C$_{2}$H$_{2}$ adsorbed on Si-terminated PtSi(011) (axes b < a < c)
functional: optB88-vdW//rev-vdW-DF2
remark: the same calculation in rev-vdW-DF2 missed its lab check
E$_{ads}$ (negative if bound): -2.25 eV
formation energy relative to CH$_{4}$(g) and H$_{2}$(g): 2.18 eV

(0001) face of alpha-quartz SiO$_{2}$ bearing 9.7 geminal silanols per square nanometer, etch step (*O)2Si(OH)2 + H3PO4(g) → (*O)Si(OH)2(OPO(OH)2) + *OH (H3PO4 breaking the Si-O back bond), simulation cell of 1.44 nm²
functional: HSE06-D3(BJ)//r²SCAN+rVV10 with a CCSD(T) cluster correction
remark: r2SCAN+rVV10 missed its lab check on barriers
barrier height ΔE‡ above the adsorbed pre-reaction complex: 1.99 eV
E(TS) − E(separated reactants): 0.99 eV
energy barrier for the reverse reaction: 0.88 eV

gas-phase dissociative ionization e⁻ + LiMe → Li⁺ + CH3 + 2 e⁻
functional: PBE0-D3(BJ)//ωB97X-D3(BJ)
remark: not checked against measurements
0 K thermochemical threshold energy: 7.41 eV

aqueous Si-H bond oxidation with AcOOH as the oxidant in the Si(GeH$_{3}$)(SiH$_{3}$)$_{2}$-H cluster used to model SiGe, oxidation by a one-step mechanism, 1 mol dm⁻³ etchant, 3 explicit water molecules added
functional: PBE0-D3(BJ)/SMD//B3LYP-D4
remark: this method missed its lab check; the change with temperature is unreliable; B3LYP-D4 and ωB97M-V disagree, so the saddle may be misplaced
log₁₀(k$_{TST}$/s⁻¹) per bond (80 °C, [etchant] = 1 M): -5.0

the gas-phase reaction LaI3 + H2O → LaI2(OH) + HI
functional: PBE0-D3(BJ)
remark: not checked against measurements; the saddle lies below the separated products; the reactants first form a complex; the barrier from the reactants' complex may be much higher
one-step enthalpic barrier at 298 K, measured from the isolated reactants: -4.6 kJ mol⁻¹
entropy of the transition state relative to the separated reactants at 298 K and 1 bar, single step: -125 J/(mol K)

Nb(110) with 0.8 F per nm² on its terrace, etch step *NbOF + *F → NbOF2(g) (the Nb is an adatom, and takes F from the terrace), 1.23 nm² cell
functional: r²SCAN+rVV10
Bader charge on the reacting F atom in the transition state: -0.81 e

amorphous SiCN:H with a hydrogen content of 39 at.% (simulation cell Si$_{36}$N$_{22}$C$_{28}$H$_{54}$), one CH4 molecule, saddle-point configuration at the limiting constriction of one cell, centered 1.97 Å from the nearest atom of the unperturbed glass matrix, minimum contact distance 1.91 Å (H to H)
functional: r²SCAN+rVV10
remark: the glass is a bond-switching model; one of the path's saddles is unconfirmed, so the barrier may be too low
q$_{Bader}$(molecule): -0.01 e
maximum intramolecular bond distance: 1.092 angstrom
largest shift in position of a host atom: 0.47 angstrom
distortion energy of the glass matrix: 0.27 eV

reaction Rh(cod)(Cp)* + O* → Rh(cyclo[CH2CH2CHCHCH2CHCHCH])(Cp)* + OH* on Rh(211), cod: 1,5-cyclooctadiene
functional: optB88-vdW//rev-vdW-DF2
remark: the same calculation in rev-vdW-DF2 missed its lab check
activation barrier with respect to the separately adsorbed reactants: 1.31 eV

Cu in Fm$\bar{3}$m, fully relaxed (110)[1$\bar{1}$0] shear deformation
functional: r2SCAN
change in volume when sheared to 1.4% strain: 0.0 %
change in volume when sheared to 3.5% strain: 0.0 %
change in volume when sheared to 7% strain: 0.1 %
change in volume when sheared to 10.5% strain: 0.2 %
change in volume when sheared to 12.2% strain: 0.2 %
change in volume when sheared to 14% strain: 0.3 %

single Nb atom on freestanding monolayer 1H-WSe$_{2}$ with a V_W defect
functional: RPBE on r²SCAN+rVV10 geometries
remark: not checked against measurements; a trap on the path costs more to leave; from below, a trap on the path costs more to leave; leaving the opening costs more
top-to-bottom penetration barrier (E$_{b}$) from the as-landed adsorbed state: 0.01 eV
through-layer migration barrier for an atom landing on the lower face, relative to its landing site: 0.01 eV

a-Ta$_{2}$O$_{5}$ with a surface OH coverage of 4.7 per nm², full inhibitor layer of 3-hexyne (bound by hexyne + H* → C6H11*), 1.27 nm² periodic slab, molecular surface concentration 3.1 nm⁻²
functional: optB88-vdW//r²SCAN+rVV10
remark: r2SCAN+rVV10 missed its lab check on layers' densities and losses; one patch of a glass that a learned potential made; the slab has a lower form; this layer may not form
mean ΔE$_{rxn}$ per molecule: -1.97 eV
reaction energy for reinstating the most weakly bound molecule in the layer: -2.04 eV

Si-I, substitutional Au complexed with O at an interstitial site, charge 0, spin 1/2, about Cs symmetry, nucleus: Si with 4 Si at 2.36 Å, 3.83 Å from the atom with the most spin, mean of 2 alike
functional: r²SCAN on HSE06 geometries
Voronoi spin population of the atom: 0.034 electrons

Mo in Im$\bar{3}$m, random substitution of molybdenum by silicon, concentration of 3.0 per 100 host sites
functional: PBEsol
smallest nearest-neighbour separation between silicon atoms: 2.83 angstrom
minimum Si–Mo nearest-neighbor distance: 2.65 angstrom
smallest nearest-neighbour separation between molybdenum atoms: 2.65 angstrom

Ti(OiPr)4 adsorbed on bare monoclinic ZrO2(-111), non-dissociative adsorption, θ = 0.56 nm⁻²
functional: r²SCAN+rVV10
remark: at best metastable, as a reacted form is lower in r2SCAN+rVV10
shortest adsorbate–surface O–Zr distance: 2.26 angstrom
shortest adsorbate–surface Ti–O distance: 1.96 angstrom
largest Δd(Ti-O) on adsorption: 0.148 angstrom
largest Δd(C-O) on adsorption: 0.034 angstrom

Lu$_{3}$SnC in Pm$\bar{3}$m, r2SCAN lattice parameters and atomic positions
functional: PBEsol + Boltzmann transport with a constant mean free path
remark: not checked against measurements
relative resistivity change in a transverse magnetic field (orbital effect, averaged over three axes, B times mean free path of 100 T nm): 0.53 %
relative resistivity change in a transverse magnetic field (orbital effect, averaged over three axes, B times mean free path of 1000 T nm): 15 %
orbital Δρ/ρ (B ∥ I, three-axis average, Bℓ = 100 T nm): 0.10 %
orbital Δρ/ρ (B ∥ I, three-axis average, Bℓ = 1000 T nm): 1.9 %

elementary step CH$_{2}$* + * → CH* + H* on TaSi$_{2}$(10$\bar{1}$2) with Si termination
functional: harmonic transition-state theory on r²SCAN+rVV10//rev-vdW-DF2
remark: the same calculation in rev-vdW-DF2 missed its lab check on barriers; the surface itself rearranges
log10 of the forward rate coefficient in s⁻¹ at 200 °C: 8.1
log10 of the forward rate coefficient in s⁻¹ at 300 °C: 8.9
log10 of the forward rate coefficient in s⁻¹ at 400 °C: 9.6

amorphous InGaZnO_x (In/Ga/Zn molar ratio 1/1/4), Zn atom (bonded to 4 O; 3.63 Å from the defect) at an O vacancy holding one H (charge -1; as H on metal; the missing O was bonded to 4 Zn; nearest metals Zn at 1.1 Å, Zn at 1.6 Å, Zn at 2.2 Å, Zn at 3.2 Å and Zn at 3.3 Å)
functional: HSE06 on r²SCAN geometries
remark: such values missed their lab check; a learned potential made the glass; metals trap two of the electrons, and in HSE06 such forms are almost never as stable as charge +1; includes a lasting rearrangement of the glass
C_Q(⁶⁷Zn): -21.7 MHz

pristine W(110), C atom (in C4F3; bonded to 2 C, and to 3 W of the surface) of reacted hexafluorobutadiene (split into 3 × F (on W) and C4F3 (on W)), adsorbate coverage of 0.88 per nm²
functional: PBEsol ΔSCF on r²SCAN+rVV10 geometries
remark: not checked against measurements; other products may be lower
core-level C 1s binding-energy shift (relative to C bonded to 2 C and F in gaseous C4F6, after adding the adsorbate-free surface's work function): -4.84 eV

hydroxylated α-Al$_{2}$O$_{3}$(0001) surface with 15.3 bridging OH groups per nm², C atom (in C8H10O2Ru; bonded to O and Ru; one of 2 alike) of the adsorbed product of the step Ru(dmbd)(CO)3 → Ru(dmbd)(CO)2* + CO (dmbd = 2,3-dimethylbutadiene), adsorbate coverage of 0.73 per nm²
functional: r²SCAN ΔSCF on r²SCAN+rVV10 geometries
remark: its lab check passed, but had no case like this; the product may have lower forms
BE(C 1s) relative to E$_{vac}$ of the surface prior to adsorption (single-line experimental calibration): 291.46 eV

gas-phase ion-pair formation e⁻ + BH2(NEt2) → BH(NEt2)⁺ + H⁻ + e⁻
functional: ωB97M-V//ωB97X-D3(BJ)
remark: not checked against measurements
0 K thermochemical threshold energy: 9.73 eV

a-TiO$_{2}$ with a surface OH coverage of 4.1 per nm², reaction O-H* + MoO2Cl2 → O-MoO2Cl* + HCl at a full inhibitor layer of butylphosphonic acid (bound by BuPO3H2 + OH* → PC4H10O3* + H2O; 3.4 per nm²), less one molecule per cell,, surface cell area 1.46 nm², p = 10 Pa
functional: transition-state theory on optB88-vdW//r²SCAN+rVV10
remark: not checked against measurements; a lower path may exist; an unconfirmed saddle; one patch of a glass that a learned potential made; the reference layer relaxed to a lower form; with estimated vibrations
k$_{B}$ T² d ln k/dT for the reaction from the adsorbed state at 400 °C: 1.24 eV
log10 of the forward rate constant from the adsorbed state (s⁻¹) at 400 °C: 3.9
log10 of the probability of reaction per gas-surface collision at 400 °C: -9.2

CaF2 in Fm-3m, interstitial Si
functional: r2SCAN
remark: this charge state isn't settled
distance between Si and its nearest neighbor F in the +4 charge state: 1.67 angstrom
distance between Si and its nearest neighbor F in the +2 charge state: 1.82 angstrom
distance between Si and its nearest neighbor F in the +1 charge state: 1.92 angstrom
distance between Si and its nearest neighbor F in the 0 charge state: 2.07 angstrom
distance between Si and its nearest neighbor F in the -1 charge state: 1.85 angstrom
distance between Si and its nearest neighbor F in the -2 charge state: 1.96 angstrom

fifth transition state in the aqueous cleavage of the Si-N bond of SiF3-NHSiH3 (a cluster model of silicon nitride) by water (helped by H3PO4), 3 further explicit waters, etchant at 1 mol/L, associative path; at this point: Si-O breaks
functional: ωB97M-V/SMD//B3LYP-D4
Si-N Wiberg bond order (bond to the leaving group): 0.52
IAO partial charge of the central Si: 1.98 e
IAO atomic charge on the departing N atom: -0.94 e

amorphous HfO$_{2}$ surface at a coverage of 6.7 OH per nm², surface O atom (bonded to Hf, and to Mo of the adsorbate; accepting an H bond from O; level with the adsorbate-free surface's top heavy atom) beside reacted MoOCl4 (split into Cl3MoO (on O) and Cl (on Hf)), adsorbate coverage of 0.84 per nm²
functional: r²SCAN on r²SCAN+rVV10 geometries
remark: one small patch, and a learned potential made the glass; other products may be lower
ground-state q$_{Bader}$(O): -1.08 e
atoms-in-molecules (AIM) charge on O with the core vacancy present and its charge counted: -0.72 e

amorphous InGaZnO_x (In/Ga/Zn molar ratio 1/3/2), O atom (bonded to 2 In and 1 Ga at 1.84 to 2.16 Å), melt-quench model no. 3, without defects
functional: HSE06 on r²SCAN geometries
remark: such values missed their lab check; a learned potential made the glass
nuclear quadrupole coupling constant C_Q of ¹⁷O: 5.61 MHz

zircon-type HfSiO$_{4}$, Si monovacancy, total spin moment of 4 μB in the +2 charge state and 3 μB in the +1 charge state, with a metastable structure in the +1 charge state
functional: HISS
remark: the same atoms are lower as another defect; such values missed their lab check
spectral width of the emission at T = 0 K (e⁻ capture, initial q = +2): 0.55 eV

InAl7N8 in Cm, Cr on Al's site, an ordered alloy, on the 4b site with 4 N neighbours at a mean 1.89 Å
functional: HSE06
remark: this method missed its lab check
q$_{min}$ (lowest stable charge state): -1 e

Ru(0001), with a quarter layer of O in hcp hollows (2×2), surface Ru atom (bonded to H and 9 Ru, and to C of the adsorbate; 1.2 Å below the adsorbate-free surface's top heavy atom) beside the adsorbed product of the step Ru(EtCp)2 → C14H17Ru* + H* (Ru(EtCp)2 dissociates at a C-H bond of an ethyl's CH3), coverage 0.99 per nm²
functional: PBEsol ΔSCF on r²SCAN+rVV10 geometries
remark: its lab check passed, but had no case like this; the product may have lower forms
binding energy E$_{b}$ of the ruthenium 3d5/2 level with respect to the Fermi energy after calibration to one experimental line: 279.64 eV
Ru 3d5/2 core-level shift with respect to the substrate line: -0.36 eV

amorphous InGaZnO4 of low density (4.75 g/cm³), Zn atom (bonded to 4 O; 3.96 Å from the defect) at interstitial H (charge -1; as a hydroxyl; nearest metals Zn at 2.4 Å, In at 2.6 Å, In at 2.6 Å, In at 2.9 Å and Zn at 3.2 Å)
functional: HSE06 on r²SCAN geometries
remark: such values missed their lab check; a learned potential made the glass; it may ionize in a larger cell; metals trap two of the electrons, and in HSE06 such forms are almost never as stable as charge +1
C_Q(⁶⁷Zn): 18.7 MHz

gas-phase dissociative ionization e⁻ + In(CH2tBu)Cl2 → In(CH2tBu)Cl⁺ + Cl + 2 e⁻
functional: ωB97M-V//ωB97X-D3(BJ)
remark: not checked against measurements
0 K thermochemical threshold energy: 10.52 eV

NiAl in Pm$\bar{3}$m, Au on the Ni site, chemical-potential range limited by precipitation of the pure elements or by vacancies forming spontaneously, without other compounds as competing phases
functional: PBEsol on r²SCAN geometries
remark: not checked against measurements
Au impurity formation energy in the Ni-rich limit, referenced to bulk Au: 1.03 eV
Au impurity formation energy in the Al-rich limit, referenced to bulk Au: -0.08 eV

Si–O bond cleavage in SiF$_{3}$-OSiH$_{3}$ (SiO$_{2}$ cluster model) by OH⁻ and N(CH$_{3}$)$_{4}$⁺ in aqueous solution, extra explicit H2O: 3, etchant: 1 mol/L, preassociated, mechanism: associative, path: alternative to lowest found
functional: ωB97M-V/SMD//B3LYP-D4
remark: this method missed its lab check; rough, as a constrained structure stands in for a saddle
ΔG‡(25 °C, largest rise from reactants or any earlier minimum): 80.2 kJ mol⁻¹